First-principles data

According to HISS, the C interstitial at SiO$_{2}$/4H-SiC interfaces on the two polar faces (depth 4.2 Å in 4H-SiC, interface 1, (0001) Si-face 4H-SiC against SiO$_{2}$, 1 C + 2 Si coordinated (charge +2), 1 C + 3 Si coordinated (charge -2)) (remark: one site in one model; one charge is only metastable; its depth differs with its charge; the same calculation in HSE06 missed its lab check) has an E$_{t}$ − E$_{v}$ (-1/-2), 4H-SiC of 3.73 eV.